Simulation summary

1. amorphous InGaZnO4 of low density (4.75 g/cm³), O atom (bonded to 1 In and 2 Ga at 1.88 to 2.13 Å), defect-free, quenched sample 6: r²SCAN (remark: such values missed their lab check; a learned potential made the glass) quadrupole coupling C_Q of ¹⁷O 4.15 MHz, field-gradient asymmetry η 0.53